Simulation summary

[RPBE] Co diffusion along the Σ19 (331)[1-10] symmetric tilt grain boundary in fcc Cu (remark: the same calculation in r2SCAN missed its lab check): segregation energy, E_seg, with respect to the most stable bulk site in Cu (negative for attraction) = 0.00 eV